Simulation summary

crystal & space group & method & result \\
\hline
Ag$_{2}$PdMg$_{4}$ & #166 & DFT-r2SCAN & plasma frequency ω$_{p}$ 6.10 eV; root mean square (RMS) electron velocity on the Fermi surface 8.62 ×10⁵ m/s; ρ$_{0}$ × λ 12.1 ×10⁻¹⁶ Ω m²; smallest principal plasma frequency 5.25 eV; largest principal plasma frequency 6.48 eV; figure of merit ρλ along the optimal transport axis 11.3 ×10⁻¹⁶ Ω m² \\
SnPd$_{4}$Ba$_{2}$Ge$_{3}$ & #115 & DFT-r2SCAN & plasma frequency ω$_{p}$ 4.23 eV; root mean square (RMS) electron velocity on the Fermi surface 5.30 ×10⁵ m/s; ρ$_{0}$ × λ 15.4 ×10⁻¹⁶ Ω m²; smallest principal plasma frequency 2.56 eV; largest principal plasma frequency 4.86 eV; figure of merit ρλ along the optimal transport axis 11.7 ×10⁻¹⁶ Ω m² \\
La$_{2}$GeSi & #38 & DFT-r2SCAN & plasma frequency ω$_{p}$ 2.82 eV; root mean square (RMS) electron velocity on the Fermi surface 4.00 ×10⁵ m/s; ρ$_{0}$ × λ 25.5 ×10⁻¹⁶ Ω m²; smallest principal plasma frequency 1.84 eV; largest principal plasma frequency 3.89 eV; figure of merit ρλ along the optimal transport axis 13.9 ×10⁻¹⁶ Ω m² \\
Al$_{4}$Pt$_{3}$Sr$_{2}$Ge & #115 & DFT-r2SCAN & plasma frequency ω$_{p}$ 4.67 eV; root mean square (RMS) electron velocity on the Fermi surface 5.82 ×10⁵ m/s; ρ$_{0}$ × λ 14.1 ×10⁻¹⁶ Ω m²; smallest principal plasma frequency 2.08 eV; largest principal plasma frequency 5.53 eV; figure of merit ρλ along the optimal transport axis 10.2 ×10⁻¹⁶ Ω m² \\
Sn$_{2}$Au$_{3}$Ag$_{2}$ & #12 & DFT-r2SCAN & plasma frequency ω$_{p}$ 6.05 eV; root mean square (RMS) electron velocity on the Fermi surface 9.42 ×10⁵ m/s; ρ$_{0}$ × λ 13.2 ×10⁻¹⁶ Ω m²; smallest principal plasma frequency 5.54 eV; largest principal plasma frequency 6.30 eV; figure of merit ρλ along the optimal transport axis 12.3 ×10⁻¹⁶ Ω m² \\
Li3Ca2YbPb3 & P-6m2 & DFT-r2SCAN & plasma frequency ω$_{p}$ 1.64 eV; root mean square (RMS) electron velocity on the Fermi surface 1.93 ×10⁵ m/s; ρ$_{0}$ × λ 47.8 ×10⁻¹⁶ Ω m²; smallest principal plasma frequency 1.07 eV; largest principal plasma frequency 1.86 eV; figure of merit ρλ along the optimal transport axis 37.3 ×10⁻¹⁶ Ω m² \\
SnCo$_{2}$FeN & #123 & DFT-r2SCAN & plasma frequency ω$_{p}$ 2.58 eV; root mean square (RMS) electron velocity on the Fermi surface 3.30 ×10⁵ m/s; ρ$_{0}$ × λ 25.5 ×10⁻¹⁶ Ω m²; smallest principal plasma frequency 2.30 eV; largest principal plasma frequency 3.07 eV; figure of merit ρλ along the optimal transport axis 18.3 ×10⁻¹⁶ Ω m² \\
RhSrGe & #198 & DFT-r2SCAN & plasma frequency ω$_{p}$ 3.54 eV; root mean square (RMS) electron velocity on the Fermi surface 3.77 ×10⁵ m/s; ρ$_{0}$ × λ 16.1 ×10⁻¹⁶ Ω m² \\
C15 Pt$_{2}$La & #227 & DFT-r2SCAN & plasma frequency ω$_{p}$ 3.10 eV; root mean square (RMS) electron velocity on the Fermi surface 4.97 ×10⁵ m/s; ρ$_{0}$ × λ 25.6 ×10⁻¹⁶ Ω m² \\
In$_{2}$PdIr & #225 & DFT-r2SCAN & plasma frequency ω$_{p}$ 6.82 eV; root mean square (RMS) electron velocity on the Fermi surface 7.95 ×10⁵ m/s; ρ$_{0}$ × λ 9.31 ×10⁻¹⁶ Ω m² \\
antiperovskite InLa$_{3}$O & - & r2SCAN+rVV10 & plasma frequency ω$_{p}$ 3.78 eV; root mean square (RMS) electron velocity on the Fermi surface 5.30 ×10⁵ m/s; ρ$_{0}$ × λ 18.6 ×10⁻¹⁶ Ω m² \\
Ru2Rh & Cm & DFT-r2SCAN & plasma frequency ω$_{p}$ 6.86 eV; root mean square (RMS) electron velocity on the Fermi surface 5.42 ×10⁵ m/s; ρ$_{0}$ × λ 5.99 ×10⁻¹⁶ Ω m²; smallest principal plasma frequency 6.22 eV; largest principal plasma frequency 7.67 eV; figure of merit ρλ along the optimal transport axis 4.88 ×10⁻¹⁶ Ω m² \\
Zn$_{3}$Au$_{2}$RhY$_{3}$ & #189 & DFT-r2SCAN & plasma frequency ω$_{p}$ 3.89 eV; root mean square (RMS) electron velocity on the Fermi surface 3.82 ×10⁵ m/s; ρ$_{0}$ × λ 13.6 ×10⁻¹⁶ Ω m²; smallest principal plasma frequency 3.25 eV; largest principal plasma frequency 4.92 eV; figure of merit ρλ along the optimal transport axis 9.04 ×10⁻¹⁶ Ω m² \\
In$_{2}$PdMg$_{3}$ & #65 & DFT-r2SCAN & plasma frequency ω$_{p}$ 6.23 eV; root mean square (RMS) electron velocity on the Fermi surface 9.56 ×10⁵ m/s; ρ$_{0}$ × λ 13.0 ×10⁻¹⁶ Ω m²; smallest principal plasma frequency 5.72 eV; largest principal plasma frequency 6.68 eV; figure of merit ρλ along the optimal transport axis 11.5 ×10⁻¹⁶ Ω m² \\
CoMo$_{3}$B$_{3}$ & #63 & DFT-r2SCAN & plasma frequency ω$_{p}$ 3.05 eV; root mean square (RMS) electron velocity on the Fermi surface 2.75 ×10⁵ m/s; ρ$_{0}$ × λ 16.3 ×10⁻¹⁶ Ω m²; smallest principal plasma frequency 2.71 eV; largest principal plasma frequency 3.29 eV; figure of merit ρλ along the optimal transport axis 14.2 ×10⁻¹⁶ Ω m² \\
MgAgGa & P-62m & DFT-r2SCAN & plasma frequency ω$_{p}$ 5.61 eV; root mean square (RMS) electron velocity on the Fermi surface 8.68 ×10⁵ m/s; ρ$_{0}$ × λ 15.0 ×10⁻¹⁶ Ω m²; smallest principal plasma frequency 5.21 eV; largest principal plasma frequency 6.33 eV; figure of merit ρλ along the optimal transport axis 11.7 ×10⁻¹⁶ Ω m² \\